| compound | case | functional | remark | SAM thickness (uncoated surface's top atom to molecules' top atom, H atoms excluded) [Å] |
|---|---|---|---|---|
| Au(111) (clean surface) | ordered monolayer of the phosphonic acid C18H39O3P (R-PO(OH)2 → RPO3* + H2, R = octadecyl), 3.92 molecules per nm², 2 per cell | rev-vdW-DF2 | this kind of calculation missed its lab check; without the herringbone reconstruction | 19.5 |